Calculated properties

DD-r2SCAN predicts that F on O's site next to a vacancy of O in alpha-Al2O3 (R-3c) (net spin 1 μB at charge +2 and 0 μB at charge +1) (remark: the pair isn't bound at some charges) has a (+/2+) CTL above the VBM of 4.85 eV and a (+/2+) CTL below the CBM of 5.30 eV.

r2SCAN with HSE06 band edges + a polaron self-interaction correction gives Ag on Ga's site in Ga3AlP4 (P-43m) (an ordered alloy) (remark: less sure for a partly filled d or f shell; may be too deep; a charge may not be stable) a (2-/-) CTL above the VBM of 1.15 eV and a (2-/-) CTL below the CBM of 1.14 eV.

r2SCAN+rVV10 with HSE06 band edges gives a Sr atom occupying a Mo lattice site in 3R-MoS$_2$ (R3m) a (2-/-) CTL above the VBM of 0.74 eV and a (2-/-) CTL below the CBM of 0.69 eV.

G0W0 from r2SCAN + r2SCAN relaxation energies gives Pt at an interstitial site in zinc-blende CdS (F-43m) (remark: a lower state may be missing; spin-orbit coupling matters here, and is left out; less sure for a partly filled d or f shell; not converged with the cell's size; not checked against measurements) a (+/2+) CTL above the VBM of 0.51 eV and a (0/+) CTL above the VBM of 1.12 eV.

DD-RSH-CAM predicts that Cl at an interstitial site in antimonselite (Sb$_2$Se$_3$) (remark: a lower state may be missing; the guest may have taken a host atom's site; this method missed its lab check) has a (+/3+) CTL above the VBM of 0.37 eV, a (+/3+) CTL below the CBM of 1.00 eV, a (-/+) CTL above the VBM of 0.70 eV and a (-/+) CTL below the CBM of 0.67 eV.

G0W0 from r2SCAN + r2SCAN relaxation energies predicts that an Ir atom occupying a Zn lattice site in Zn$_2$SnO$_4$ (P4$_1$22) (site 4a, first coordination shell 6 × O, average site–O distance 2.13 Å) (remark: spin-orbit coupling matters here, and is left out; less sure for a partly filled d or f shell; the host's gap may be too narrow; not converged with the cell's size; not checked against measurements) has a (+/2+) CTL above the VBM of 1.80 eV.

HSE gives a vacancy of B beside O on N's site in free-standing monolayer h-BN (remark: an unsure charge correction; such values missed their lab check) a (2-/-) CTL above the VBM of 6.23 eV and a position of the -1/-2 defect transition level relative to E$_{vac}$ of -0.34 eV.

r²SCAN gives a defect pair of a Ge atom occupying a Si lattice site and a P atom occupying a Si lattice site in β-Si$_3$N$_4$ (P6$_3$/m) (spin state with total moment 0 μB for defect charge -1 and 1 μB for defect charge -2, metastable form of the defect at charge -2) (remark: it has rearranged away from the named sites; one charge is never the lowest (negative U); this method missed its lab check) a (2-/-) CTL above the VBM of 4.69 eV and a (2-/-) CTL below the CBM of 0.30 eV.

r²SCAN gives a defect pair of a substitutional B dopant and a substitutional S dopant in alpha-Ge (energetically preferred configuration in each charge state) a (0/+) CTL above the VBM of 0.20 eV, a pressure derivative of the (+1/0) level position above the valence-band maximum of -27 meV/GPa and a d[E$_C$ − ε(+1/0)]/dP of 74 meV/GPa.

HISS gives a K atom occupying a Ga lattice site in β-Ga$_2$O$_3$ (4-fold O-coordinated Ga site, mean distance 1.84 Å, total magnetic moment 4 μB for q = +2 and 3 μB for q = +1, metastable configuration for q = +1) (remark: the same atoms are lower as another defect; the spin is unsure; this method missed its lab check) a (+/2+) CTL above the VBM of 0.89 eV and a (+/2+) CTL below the CBM of 4.50 eV.

DD-RSH-CAM gives Ta at an interstitial site in MgAl$_2$O$_4$ spinel (Fd-3m) (remark: a lower state may be missing; spin-orbit coupling matters here, and is left out; less sure for a partly filled d or f shell; the host's gap may be too wide; this method missed its lab check) a (3+/4+) CTL above the VBM of 4.97 eV, a (3+/4+) CTL below the CBM of 4.26 eV, a (2+/3+) CTL above the VBM of 6.23 eV, a (2+/3+) CTL below the CBM of 3.00 eV, a (+/2+) CTL above the VBM of 7.32 eV and a (+/2+) CTL below the CBM of 1.92 eV.

r2SCAN with HSE06 band edges gives interstitial C in ZrO2 (P42/nmc) (remark: a lower state may be missing; the host's gap may be too narrow) a (2-/2+) CTL above the VBM of 3.57 eV and a (2-/2+) CTL below the CBM of 2.14 eV.

dielectric-dependent range-separated hybrid r2SCAN gives an adatom of Pd on free-standing monolayer GaS (remark: the same atoms are lower as another defect; an unsure charge correction; such values missed their lab check) a (2-/-) CTL above the VBM of 3.98 eV, a (2-/-) CTL below the CBM of 0.32 eV and a position of the -1/-2 defect transition level relative to E$_{vac}$ of -3.36 eV.

DD-r2SCAN predicts that a Cr atom occupying a La lattice site in hexagonal La$_2$O$_3$ (P-3m1) (spin state with total moment 4 μB for defect charge -1 and 5 μB for defect charge -2, metastable form of the defect at charge -1) (remark: one charge is never the lowest (negative U); the spin is unsure) has a (2-/-) CTL above the VBM of 4.88 eV and a (2-/-) CTL below the CBM of 1.16 eV.

r²SCAN predicts that an Ir atom occupying an In lattice site in cubic In$_2$O$_3$ (In site with 6 O ligands, mean bond length 2.18 Å, net spin moment 1 μB when the charge is +1 and 0 μB when it is 0) (remark: this method missed its lab check) has a (0/+) CTL above the VBM of 1.56 eV and a (0/+) CTL below the CBM of 0.11 eV.

G0W0 from r2SCAN + r2SCAN relaxation energies predicts that an Ir atom occupying a Ge lattice site in argutite (GeO$_2$) (remark: spin-orbit coupling matters here, and is left out; less sure for a partly filled d or f shell; the host's gap may be too narrow; not converged with the cell's size; not checked against measurements) has a (-/0) CTL above the VBM of 3.21 eV.